Computed values

rev-vdW-DF2 predicts that a layer of atomic F on the Rh(100) surface (fluorine coverage 5.2 nm⁻²) (remark: this method missed its lab check on pure metals) has a mean adsorption energy per F atom, F taken from gaseous HF minus ½ H₂, negative if exothermic of -0.20 eV. RPBE on rescaled rev-vdW-DF2 geometries predicts that a layer of atomic F on the Si-terminated C49-TiSi2(021) surface (axes a < c < b, 9.8 F atoms/nm²) (remark: the same calculation in rev-vdW-DF2 missed its lab check on pure metals; the real surface would probably be partly covered by its own adatoms) has a mean adsorption energy per F atom, F taken from gaseous HF minus ½ H₂, negative if exothermic of -1.05 eV.